At the PBE level, CuAl2-type CrSb2 (space group I4/mcm) (spins alternating (110) planes) shows a volumetric mass density of 7.905 g/cm³ and a mean nearest-neighbor separation of 2.859 Å. When CrSb2 (loellingite, Pnnm) is measured, the density is 7.24 g/cm³.

According to PBEsol, L12 LaSn3 (space group Pm-3m) (remark: doubtful) has an electronic density of states near the Fermi level (within about 0.2 eV) of 0.623 states/eV per atom and an avg. Fermi velocity v$_{F}$ of 5.904 10⁵ m/s.

According to PBEsol, Ag$_{3}$Hg (space group Pm$\bar{3}$m) has a bulk modulus B of 109 GPa.

At the PET-OMAD-S (machine-learned potential) level, rock-salt ScBi (space group Fm-3m) shows an arithmetic mean of the Voigt and Reuss shear moduli of 35.04 GPa, a Young's modulus (Voigt–Reuss–Hill average) of 87.70 GPa, a second-order elastic constant C$_{11}$ of 146.4 GPa, a second-order elastic constant C$_{12}$ of 15.00 GPa, a second-order elastic constant C$_{44}$ of 22.37 GPa and a Poisson's ratio (Hill) of 0.251.

At the PBE level, In$_{2}$GaAlP$_{4}$ (space group P3m1) (P3m1 chemical order, 10% hetero-pairs) shows a volumetric mass density of 3.966 g/cm³, a mean nearest-neighbor separation of 2.447 Å, a lattice parameter along the a axis of 4.041 Å and a unit cell dimension c of 26.66 Å.

At the WC level, 21R-SiC (space group R3m) (+1.6% biaxial strain in the (10-10) plane) shows an electron effective mass of 0.45 m₀. In experiments on unstrained SiC (α, wurtzite, P63mc), the electron mass is 0.6 m_e.

According to PBE, tetragonal BaNi2As2 (space group I4/mmm) has a cell volume per atom of 20.4 Å³/atom.

According to HSE03, Cu$_{2}$GaAlO$_{4}$ (space group P2/m) (with the lattice vectors of Cu$_{2}$InAlO$_{4}$) has a calculated direct band gap of 2.332 eV.

According to PET-OMat-S (machine-learned potential), ZnSiN$_{2}$ (space group R$\bar{3}$m) (with the lattice vectors of ZnGeN$_{2}$) has a second-order elastic constant C$_{44}$ of 5.61 GPa, a Poisson's ratio (Hill) of 0.356, a speed of sound (longitudinal, polycrystalline) of 5.930 km/s, a transverse elastic wave velocity in the polycrystal of 2.803 km/s and a θ$_{D}$ from elastic constants of 438.1 K.

At the r2SCAN level, Ag5Pb2O6 (space group P-31m) (+4.5% shear strain between [0001] and [11-20]) shows a mean nearest-neighbor separation of 2.168 Å, a minimum first-shell distance around O of 2.117 Å and a longest O bond length in the first coordination shell of 2.319 Å.

According to PBE, La$_{5}$FePb$_{3}$ (space group P6$_{3}$/mcm) has a highest spin magnetic moment among all atomic sites of 0.430 Bohr magnetons.

At the PBEsol level, hcp Ni (space group P63/mmc) shows a total magnetic moment per atom of 0.64 Bohr magnetons per atom. In experiments on Ni (Fm-3m), the saturation moment per atom is 0.6 μB (bulk).

According to PBEsol, CdFeC$_{2}$O$_{6}$ (space group R$\bar{3}$) has a total magnetic moment per atom of 0.40 Bohr magnetons per atom.

According to PET-OMat-S (machine-learned potential), CuPbAlAs2 (space group Pmmm) (remark: without LO-TO splitting) has a highest Γ-point phonon frequency of 252 cm^-1.

According to PBE, Ba2Ti2N3F3 (space group Cm) has an electronic density of states near the Fermi level (within about 0.2 eV) of 0.258 states/eV per atom.

According to PET-OMAD-S (machine-learned potential), Cu (space group Fm-3m) has an arithmetic mean of the Voigt and Reuss shear moduli of 51.65 GPa, a Young's modulus (Voigt–Reuss–Hill average) of 139.2 GPa, a second-order elastic constant C$_{11}$ of 185.3 GPa, a second-order elastic constant C$_{12}$ of 135.5 GPa and a second-order elastic constant C$_{44}$ of 83.77 GPa. When it is measured, the shear modulus is 44 GPa (approximate), the Young's modulus is 117 GPa (hard temper), the C11 is 170 GPa (fcc, single crystal, 298 K), the C12 is 121.4 GPa (A1, single crystal, 298 K, adiabatic) and the C44 is 75 GPa (single crystal, 300 K).